Computed values

DFT (PBEsol) gives the (010) surface of SbPO4 in P21/m (18.2 Å film) a mean distance to the nearest neighbour of 1.649 Å, a distance between the film's outermost nuclei of 16.78 Å and a shortest distance between two atoms of 1.528 Å.

r2SCAN+D3(BJ) predicts that a (10-10) slab of Cu1 Ir1 Lu4 Zn2 in R-3m, rhombohedral (6.9 Å thick layer) has a work function of 3.39 eV.

DFT (PBE) gives a two-dimensional (2D) nanosheet of Mo1 S2 Se2 Ta1 a lattice constant a of 3.345 Å, a lattice constant b of 5.787 Å and a height between the outermost atoms of 3.354 Å.

DFT (PBEsol) predicts that the (110) surface of B2 MgAu in Pm-3m (11.5 Å film) has a work function of 4.18 eV.

DFT (PBEsol) predicts that a (100) slab of Al1 Si1 Y1 in Cmcm, orthorhombic (8.0 Å thick layer) has a density of states within about 0.2 eV of the Fermi level of 0.477 states/eV per atom.

DFT (PBE) gives a Sb(S) center (next to 1 Cd and 3 Zn) in Cd3 S3 Se2 Zn2 in Cm, monoclinic (1/9 substitution) (remark: doubtful: the moment doesn't fit the electron count, so bands are partly filled on this k-mesh) a net spin moment of the cell of 0.895 μB and a largest spin moment on one atom of 0.379 μB.

PBE+D3(BJ) predicts that a V(In) (q = 0) center in As4 Ga3 In1 in Amm2, orthorhombic (32-atom supercell, referenced to the pure elements) (remark: doubtful: it includes the strain energy of another functional's geometry) has a formation energy of 2.64 eV.

PET-MAD-S 1.6 (machine-learned potential) gives a (111) slab of Al3 Zn1 in Pm-3m, cubic (13.9 Å thick layer) a surface energy of 0.90 J/m2.

DFT (PBEsol) gives a (11-20) slab of B1 Ga1 N2 in R3m, rhombohedral (7.2 Å thick layer) an ionization energy of 5.16 eV.

DFT (PBE) predicts that an As(Sb) (q = 0) center (site 1 of 3) in As1 In6 Sb5 in P-4m2, tetragonal (24-atom supercell, referenced to the pure elements) has a formation energy of -0.13 eV.

PET-OMat-S (machine-learned potential) gives Fe1 Ru3 in Pm-3m, cubic a shear modulus (Hill average) of 162.2 GPa, a Young's modulus (Hill average) of 390.2 GPa, a highest zone-centre vibration of the computed cell of 162.5 cm⁻¹, an energy of mixing from Ru and Fe in the Fm-3m structure of 44.68 meV/atom, a Poisson's ratio (Hill average) of 0.203 and a longitudinal speed of sound in a polycrystal of 6.172 km/s.

DFT (PBE) gives CdMg4O5 in Cm a mean electron effective mass of 0.32 m_e.